Computed values

* the reaction Ni(dmap)2(g) + 2 SiH3Cl(g) → NiSi2(s) + 2 CH3N(CH3)CH2C(CH3)O(g) + 3 H2(g) + 2 HCl(g), dmap: 1-dimethylamino-2-propoxide: RPBE//rev-vdW-DF2 (remark: this method missed its lab check, putting depositions too far uphill) electronic reaction energy 0.57 eV, reaction free energy with each gas at 1 bar (200 °C) -2.72 eV, reaction free energy with each gas at 1 bar (300 °C) -3.32 eV, reaction free energy with each gas at 1 bar (400 °C) -3.93 eV
* gaseous IrH2F2⁻, singlet, anion of: difluorodihydridoiridium: ωB97X-D3(BJ) Ir-H distance (center to ligand) 1.535 Å, Ir-F distance (center to ligand) 2.026 Å, F-Ir-F angle 165 degrees, smallest F-Ir-H angle 94 degrees, largest F-Ir-H angle 96 degrees, H-Ir-H angle 88 degrees